{"formula": "Sc₄InGa₂AlN₈", "sg": "Cm", "xc": "WC", "formation energy from the elements [eV atom⁻¹]": -1.4}
{"formula": "Sc₂Ge₂S₅", "sg": "P3̄m1", "xc": "PET-OMat-S (machine-learned potential)", "remark": "doubtful: it includes the strain energy of another functional's geometry", "formation energy from the elements [eV atom⁻¹]": -1.1}
{"formula": "Cd₂AsI", "sg": "R3m", "xc": "PET-OMat-S (machine-learned potential)", "formation energy from the elements [eV atom⁻¹]": -0.3}
{"formula": "Li6VBr8", "sg": "Fm-3m", "xc": "rSCAN", "remark": "doubtful: it includes the strain energy of another functional's geometry", "formation energy from the elements [eV atom⁻¹]": -1.8}
{"formula": "CsLiCl₂", "sg": "P4/nmm", "xc": "GGA-PBE", "formation energy from the elements [eV atom⁻¹]": -1.9}
{"formula": "SnSi₅C₂", "sg": "P4̄2m", "xc": "PET-OMat-S (machine-learned potential)", "formation energy from the elements [eV atom⁻¹]": 0.4}
{"formula": "Mg₂TiSn₃O₁₀", "sg": "Cm", "xc": "DFT-LDA", "formation energy from the elements [eV atom⁻¹]": -2.5}
{"formula": "Ge₇Si₅", "sg": "Cm", "xc": "SevenNet-0 (machine-learned potential)", "formation energy from the elements [eV atom⁻¹]": 0.0}
{"formula": "AlB₅N₆", "sg": "P31m", "xc": "GGA-PBEsol", "formation energy from the elements [eV atom⁻¹]": -1.3}
{"formula": "rock-salt KF", "xc": "SevenNet-l3i5+D3(BJ) (machine-learned potential)", "formation energy from the elements [eV atom⁻¹]": -2.9, "lab value": "formation enthalpy -567.3 kJ/mol, or -2.94 eV/atom (298 K)"}
{"formula": "Ru₂CoNi", "sg": "Pmmm", "xc": "SevenNet-l3i5 (machine-learned potential)", "formation energy from the elements [eV atom⁻¹]": 0.2}
{"formula": "PdPtSbSn", "sg": "P3m1", "xc": "RPBE", "remark": "doubtful: it includes the strain energy of another functional's geometry", "formation energy from the elements [eV atom⁻¹]": -0.4}
{"formula": "Sr₃P₄", "sg": "Fdd2", "xc": "GGA-PBE", "remark": "doubtful: it includes the strain energy of another functional's geometry", "formation energy from the elements [eV atom⁻¹]": -1.0}
{"formula": "thiospinel CuTi₂S₄", "xc": "r²SCAN", "formation energy from the elements [eV atom⁻¹]": -1.4}
{"formula": "TaWMoAsP2", "sg": "Cm", "xc": "DFT-LDA", "formation energy from the elements [eV atom⁻¹]": -0.6}
{"formula": "PtNi2Al3", "sg": "Cmmm", "xc": "PET-OMat-S (machine-learned potential)", "formation energy from the elements [eV atom⁻¹]": -0.7}